With DFT-LDA, we obtain for ZrNbC (space group P3m1) (1 + 1 superlattice) a mean density of states in a window of roughly ±0.4 eV centred on E_F of 0.813 states/eV per atom.
With DFT (PBEsol), we obtain for MoIr2Ga (space group P4/mmm) a mean density of states in a window of roughly ±0.4 eV centred on E_F of 0.429 states/eV per atom.
With r2SCAN meta-GGA, we obtain for rhombohedral CuCrTe₂ (space group R3̄m, no. 166) a mean density of states in a window of roughly ±0.4 eV centred on E_F of 0.144 states/eV per atom, a DOS spin polarization near E_F of 84.80 % and a max. atomic spin moment m_s of 3.276 μB.
With revTPSS, we obtain for cubic ordered Zr₀.₅Ti₀.₅Ir₃ (space group Fm3̄m, no. 225) ((1,1) superlattice) a mean density of states in a window of roughly ±0.4 eV centred on E_F of 0.737 states/eV per atom.
With DFT (PBEsol), we obtain for cubic manganese (space group Im3̄m, no. 229) a mean density of states in a window of roughly ±0.4 eV centred on E_F of 2.089 states/eV per atom.
With r2SCAN meta-GGA, we obtain for AuZn3 (space group I4/mmm) a mean density of states in a window of roughly ±0.4 eV centred on E_F of 0.222 states/eV per atom.
With optPBE-vdW, we obtain for monoclinic ordered Hf₀.₅Zr₀.₅I₂Cl (space group Pm, no. 6) ((2,2) superlattice) (remark: doubtful: the cells may differ in a second way, such as a distortion that only some of them made, so their differences needn't come from the stated change) a mean density of states in a window of roughly ±0.4 eV centred on E_F of 0.415 states/eV per atom.
With BLYP, we obtain for orthorhombic Hf₂Ti₂In (space group Pmmn, no. 59) ((2,2) superlattice) a mean density of states in a window of roughly ±0.4 eV centred on E_F of 1.231 states/eV per atom.